{"compound": "Ir₆Ga₅Al", "space_group": "Immm", "method": "DFT-r2SCAN", "interband ε2 at 0.5 eV": 19, "interband ε2 at 0.75 eV": 27, "interband ε2 at 1 eV": 27, "interband ε2 at 1.25 eV": 23, "interband ε2 at 1.5 eV": 20, "interband ε2 at 2 eV": 16}
{"compound": "Mg₂FeIrO₆", "space_group": "R3", "method": "r2SCAN+U", "shear modulus μ [GPa]": 85.6, "Young's modulus [GPa]": 222, "transverse contraction ratio": 0.30, "density [g/cc]": 6.32, "hydrostatic bulk modulus [GPa]": 181, "universal elastic anisotropy index": 0.07}
{"compound": "Cs3Ca2MgCl9", "space_group": "P-3m1", "method": "r2SCAN+rVV10", "energy above the ground-state hull [meV per atom]": 1, "cohesive energy Ec [eV/atom]": 3.94, "density [g/cc]": 3.15}
{"compound": "HfZr₃C₂Sb₂", "space_group": "P3m1", "method": "DFT-r2SCAN", "mean Bader charge on hafnium atoms [e]": 1.72, "mean Bader charge on zirconium atoms [e]": 1.64, "mean Bader charge on carbon atoms [e]": -2.23, "mean Bader charge on antimony atoms [e]": -1.10}
{"compound": "Sr₂CaPd₇B₂", "space_group": "R-3m", "method": "DFT-r2SCAN", "Pd 4d electron count per atom (filled states)": 9.3, "occupied Pd 4d band center relative to the Fermi level [eV]": -3.37, "B 2p electron count per atom (filled states)": 2.5, "occupied B 2p band center relative to the Fermi level [eV]": -4.56}
{"compound": "EuLu₂Te₄", "space_group": "P2/m", "method": "r2SCAN+rVV10", "current spin polarisation P [%]": 97}
{"compound": "VPd₂Au", "space_group": "Pmmm", "method": "DFT-r2SCAN", "calculated bandgap [eV]": 0.0}
{"compound": "Ba2Ir4Sn5", "space_group": "Cmcm", "method": "DFT-r2SCAN", "Ba 5p electron count per atom (filled states)": 6.0, "centre of gravity of the occupied Ba 5p states with respect to the top of the valence band [eV]": -14.11, "Ir 5d electron count per atom (filled states)": 8.2, "centre of gravity of the occupied Ir 5d states with respect to the top of the valence band [eV]": -2.85, "Sn 5s electron count per atom (filled states)": 1.5, "centre of gravity of the occupied Sn 5s states with respect to the top of the valence band [eV]": -7.87}
{"compound": "Co₈Au", "space_group": "I4/mmm", "method": "DFT-r2SCAN", "ħω_p [eV]": 6.38, "vF,rms [×10⁵ m/s]": 5.36, "λ × ρ0 [×10⁻¹⁶ Ω m²]": 8.58, "minimum plasma energy ħω_p [eV]": 6.12, "largest principal plasma frequency [eV]": 6.51, "ρλ product along the best axis [×10⁻¹⁶ Ω m²]": 7.32}
{"compound": "BiSb", "space_group": "R-3m", "method": "r2SCAN+rVV10", "reflectivity at 450 nm [%]": 79, "reflectivity at 550 nm [%]": 76, "reflectivity at 633 nm [%]": 70, "reflectivity at 650 nm [%]": 69}
{"compound": "Nd(IO₃)₃", "space_group": "P2₁/c", "method": "r2SCAN shifted to the HSE06 gap", "refractive index at 589 nm for light polarized along b": 2.01, "refractive index at 589 nm at 5° to the c axis": 2.05, "refractive index (589 nm, nearly ⊥ bc plane)": 2.12}
{"compound": "KLiPa₂S₅", "space_group": "I4/mcm", "method": "DFT-r2SCAN", "300 K effective density of valence-band states NV [cm⁻³]": 1.1e+20, "spacing between the uppermost valence band and the next one of like spin [eV]": 0.12, "energy distance to the opposite-spin VBM [eV]": 1.60}
{"compound": "Ce₂WMoN₆", "space_group": "P2₁/c", "method": "DFT-r2SCAN", "average imaginary part of the interband relative permittivity (800–2500 nm)": 20}
{"compound": "Dy3CoAlS7", "space_group": "P63", "method": "DFT-r2SCAN", "density [g/cc]": 5.44}
{"compound": "Sr₃PdAs₄", "space_group": "Immm", "method": "r2SCAN+rVV10", "average imaginary part of the interband relative permittivity (800–2500 nm)": 6.4}
{"compound": "Zn₂Fe(PO₄)₂", "space_group": "P-1", "method": "r2SCAN+U", "elastic modulus c45 [GPa]": -2.5, "elastic modulus c46 [GPa]": -10.1, "elastic modulus c56 [GPa]": -3.6}
{"compound": "Li₂Pb₃PuS₆", "space_group": "C2/m", "method": "DFT-r2SCAN", "heat of formation [eV/atom]": -1.1}
{"compound": "YScPd₄Al₂", "space_group": "P-6m2", "method": "DFT-r2SCAN", "unscreened intraband plasma energy [eV]": 4.88, "unscreened plasma energy (minimum over polarisation directions) [eV]": 3.74, "energy of the lowest plasmon mode [eV]": 12.74, "Q_LSP (−ε′/ε″) at 633 nm": 0.48, "solar absorptance at zero transmittance [%]": 38, "visible light transmittance of a 10 nm film [%]": 48}
{"compound": "La2PtAl3", "space_group": "P63/mmc", "method": "DFT-r2SCAN", "dNN(Pt–Al) [Å]": 2.67, "La–La nearest-neighbor distance [Å]": 3.10}
{"compound": "Ca₃IrGa₃Ge₂", "space_group": "P-62m", "method": "DFT-r2SCAN", "Ge 4s electron count per atom (filled states)": 1.5, "occupied Ge 4s band center relative to the Fermi level [eV]": -8.09, "Ge 4p electron count per atom (filled states)": 3.5, "occupied Ge 4p band center relative to the Fermi level [eV]": -1.93}
{"compound": "Na₂CaPuF₈", "space_group": "I-4m2", "method": "DFT-r2SCAN", "site-projected magnetic moment of Pu [μ_B]": 3.59}
{"compound": "Gd₄Ni₆Al₂₃", "space_group": "C2/m", "method": "DFT-r2SCAN", "atomic volume [Å^3/atom]": 16}
{"compound": "K₂Pt(CN)₄I₂", "space_group": "P2₁/c", "method": "DFT-r2SCAN", "shear modulus μ [GPa]": 8.1, "Young's modulus [GPa]": 20.1, "transverse contraction ratio": 0.24, "density [g/cc]": 3.65, "hydrostatic bulk modulus [GPa]": 11.6, "universal elastic anisotropy index": 0.89}
{"compound": "C4H6N7NaO2", "space_group": "P21/c", "method": "DFT-HSE06", "calculated smallest direct gap [eV]": 5.15, "calculated electronic band gap Eg with SOC included [eV]": 5.03}